DFT results

According to DFT (r2SCAN), Ag segregated to the coincidence interface between Mo(001) and TiN(001) (substituting for Mo 1.8 Å from the interface plane, one solute atom per 0.79 nm², matched at 8:9 surface cells, rotated by 45°, TiN strained by -0.7% and -0.7%) (remark: not checked against measurements; an idealized interface, with no sites tried inside the TiN) has a segregation energy from a substitutional site in bulk Mo (negative if bound) of -2.30 eV.
At the DD-PBE0 level, a single F-for-O substitution in an amorphous oxide with cation composition In:Ga:Zn = 5:1:3 (at an O site originally bonded to Zn at 2.06 Å, In at 2.09 Å, In at 2.12 Å, In at 2.46 Å, Fermi level at the conduction band minimum, against ½F2 and ½O2) (remark: a learned potential made the glass; not checked against measurements; one site in one model) shows a formation energy (charge +1) of -1.13 eV and a formation energy (charge -1) of 0.09 eV.
According to r2SCAN+rVV10, the reaction RuO4 → RuO4* (between the inhibitors) at a full inhibitor layer of butanoic acid (bound by nPrCOOH → C4H7O2* + ½ H2; 6.1 per nm²), less one molecule per cell, on pristine Cu(111) (1.48 nm² cell) (remark: not checked against measurements; the inhibitors move aside, over an unknown barrier; the top may be a constrained point on the way into the layer) has a transition-state energy (relative to the separated reactants) of -0.84 eV.
According to r2SCAN on HSE06 geometries, hafnium-site titanium (TiHf) in ordered Hf₀.₅Zr₀.₅O₂ (space group Pc, monoclinic) (polar orthorhombic phase, Hf and Zr in alternate (001) planes, charge -2, spin 1, about C1 symmetry, nucleus: Zr with 7 O at 2.05 to 2.34 Å, 3.38 Å from the atom with the most spin) has a net spin on the atom (in its Voronoi cell) of 0.030 electrons.
According to r2SCAN+rVV10, single Mo atom on freestanding monolayer 1H-MoSe₂ with an O_Se substitutional defect in the upper face (remark: not checked against measurements; a trap on the path costs more to leave; from below, a trap on the path costs more to leave; assumes that the spin changes freely) has a barrier to pass through the sheet from where it lands (from above) of 0.91 eV and a barrier to pass through the sheet from where it lands (from below) of 0.49 eV.
At the r2SCAN+rVV10 level, the reaction [CH3O3S]* + Hf(NMe2)4 → NMe2* + [CH3O3S]Hf(NMe2)3 (Hf(NMe2)4 = tetrakis(dimethylamido)hafnium) at a full inhibitor layer of methanesulfonic acid (bound by MeSO3H + OH* → CH3SO3* + H2O; 3.4 per nm²), less one molecule per cell, on a-SiO₂ (4.1 OH/nm²) (1.45 nm² cell) (remark: an unconfirmed saddle; one patch of a glass that a learned potential made; the slab has a lower form) shows a reacting Hf-O distance at the transition state of 3.52 Å, a reacting N-Si distance at the transition state of 2.97 Å, a reacting Hf-N distance at the transition state of 2.13 Å and a reacting O-Si distance at the transition state of 1.67 Å.
At the RPBE//rev-vdW-DF2 level, adsorbed C₆H₆ on Al-terminated Al₃Ti(110) (remark: the same calculation in rev-vdW-DF2 missed its lab check) shows an adsorption energy (negative if bound) of 0.19 eV and a formation energy (against CH4(g) and H2(g)) of 7.19 eV.
According to r2SCAN + SOC + Boltzmann transport with a constant relaxation time, HfOsGe (space group P-62m) (r2SCAN structure) (remark: the same calculation in r2SCAN missed its lab check on Hall coefficients for a constant mean free path; a component's sign depends on the scattering that is assumed; so anisotropic that a polycrystal's value can lie far from the mean) has an ordinary weak-field Hall coefficient at 295 K (negative if electron-like) (field along a) of -0.071 ×10⁻¹⁰ m³/C, an ordinary weak-field Hall coefficient at 295 K (negative if electron-like) (field along c) of -19.0 ×10⁻¹⁰ m³/C and an ordinary weak-field Hall coefficient at 295 K (negative if electron-like) (averaged over directions) of -6.38 ×10⁻¹⁰ m³/C.